Formula; Symmetry; System; Method; Remark; Result
CaPdAgSn2; I-4m2; -; PET-OMat-S (machine-learned potential); -; lowest optical phonon frequency at Γ (imaginary shown as negative) 18.11 1/cm
ZnIn2S2TeSe; P1; -; SevenNet-l3i5 (machine-learned potential); -; lowest optical phonon frequency at Γ (imaginary shown as negative) 60.85 1/cm
tetragonal K2MoOCl5; I4mm; -; MACE-MPA-0 (machine-learned potential); -; lowest optical phonon frequency at Γ (imaginary shown as negative) -46.05 1/cm
tetragonal UFe2P2; P4/nmm; +1.5% biaxial strain in the (001) plane, other dimensions held; MACE-MPA-0 (machine-learned potential); -; lowest optical phonon frequency at Γ (imaginary shown as negative) 56.64 1/cm
monoclinic Ca2WTiO6; C2/m; -; hybrid DFT (HSE06); -; lowest optical phonon frequency at Γ (imaginary shown as negative) 82.98 1/cm
PdPbF6; R-3m; -; DFT (r2SCAN); -; lowest optical phonon frequency at Γ (imaginary shown as negative) -68.98 1/cm
orthorhombic RhPt5; Cmmm; -; PET-OMat-S (machine-learned potential); -; lowest optical phonon frequency at Γ (imaginary shown as negative) 94.06 1/cm
trigonal ordered AgCl0.5I0.5; P3m1; -; GFN1-xTB (tight binding); -; lowest optical phonon frequency at Γ (imaginary shown as negative) 28.22 1/cm
rhombohedral BaAl2ZrO6; R32; -; SevenNet-l3i5 (machine-learned potential); -; lowest optical phonon frequency at Γ (imaginary shown as negative) -228.9 1/cm
tetragonal Ru2Co5Ni; I4/mmm; -; DFT-LDA; -; lowest optical phonon frequency at Γ (imaginary shown as negative) 105.1 1/cm
tetragonal Ag5Pt2; I4/mmm; -; DFT (PBEsol); -; lowest optical phonon frequency at Γ (imaginary shown as negative) 45.49 1/cm
MgZn3SeTe3; Amm2; -; DFT (PBEsol); -; lowest optical phonon frequency at Γ (imaginary shown as negative) 32.65 1/cm
orthorhombic ordered Ta0.5Nb0.5As; Imm2; +1.2% biaxial strain in the (001) plane; DFT (PBEsol); -; lowest optical phonon frequency at Γ (imaginary shown as negative) 131.7 1/cm
monoclinic YInAl2N4; C2/m; -; DFT (PBEsol); -; "lowest optical phonon frequency at Γ (imaginary shown as negative) 144.0 1/cm; mean high-frequency relative permittivity 7.770; direction-averaged n(0) 2.788"
trigonal Ru5Ir2Si2Ge2; P3m1; -; PET-OMat-S (machine-learned potential); -; lowest optical phonon frequency at Γ (imaginary shown as negative) 51.27 1/cm
HgBi2O4; C2/m; -; DFT (PBEsol); -; "lowest optical phonon frequency at Γ (imaginary shown as negative) 44.27 1/cm; mean high-frequency relative permittivity 5.417; direction-averaged n(0) 2.328"
orthorhombic ordered Si0.5Ge0.375Sn0.125; Pmm2; +4.5% biaxial strain in the (010) plane; SevenNet-l3i5 (machine-learned potential); -; lowest optical phonon frequency at Γ (imaginary shown as negative) 76.84 1/cm
orthorhombic La4SbTe3; Cmmm; -; hybrid DFT (HSE06); -; lowest optical phonon frequency at Γ (imaginary shown as negative) 51.23 1/cm
rhombohedral Zn2Hf7O16; R-3; -; SevenNet-0 (machine-learned potential); -; lowest optical phonon frequency at Γ (imaginary shown as negative) 62.40 1/cm
AlB2-type CrB2; P6/mmm; +3% biaxial strain in the (0001) plane, other dimensions held; BEEF-vdW; doubtful; lowest optical phonon frequency at Γ (imaginary shown as negative) 390.5 1/cm
tetragonal V8Ru3Pd; P4/mmm; -; DFT (PBEsol); -; lowest optical phonon frequency at Γ (imaginary shown as negative) 56.79 1/cm
tetragonal V2Al; I4/mcm; -; PET-OMat-S (machine-learned potential); -; lowest optical phonon frequency at Γ (imaginary shown as negative) 58.77 1/cm
rhombohedral Ag2Cu4Al; R3m; -; PET-OMat-S (machine-learned potential); -; lowest optical phonon frequency at Γ (imaginary shown as negative) 39.03 1/cm
hexagonal CdAl2B6; P6/mmm; -; SG4; -; lowest optical phonon frequency at Γ (imaginary shown as negative) 175.4 1/cm
trigonal RbCoO6Br; P312; -; MACE-MPA-0 (machine-learned potential); -; lowest optical phonon frequency at Γ (imaginary shown as negative) 63.75 1/cm
orthorhombic MnFe8Pd3; Pmmm; -; DFT (r2SCAN); -; lowest optical phonon frequency at Γ (imaginary shown as negative) 104.3 1/cm
orthorhombic WV3O8; Immm; -; PET-OMat-S (machine-learned potential); -; lowest optical phonon frequency at Γ (imaginary shown as negative) 125.6 1/cm
tetragonal Ag5Cu4; I4/mmm; -; PET-OMat-S (machine-learned potential); -; lowest optical phonon frequency at Γ (imaginary shown as negative) 43.84 1/cm
rhombohedral Cs4CrGeBr12; R-3m; -; MACE-MPA-0 (machine-learned potential); -; lowest optical phonon frequency at Γ (imaginary shown as negative) 20.70 1/cm
tetragonal MgPb4SSe4; I4/m; -; PET-OMAD-S (machine-learned potential); -; lowest optical phonon frequency at Γ (imaginary shown as negative) -139.3 1/cm
rhombohedral In6AlSb7; R3m; -; SevenNet-0 (machine-learned potential); -; lowest optical phonon frequency at Γ (imaginary shown as negative) 17.86 1/cm
trigonal Li3AgLu4Se8; P-3m1; -; PET-OMat-S (machine-learned potential); -; lowest optical phonon frequency at Γ (imaginary shown as negative) 36.53 1/cm